DFT (r2SCAN) predicts that the (111) surface of Sr2PtZn3 (space group Fmmm) has a surface formation energy of 0.64 J m⁻².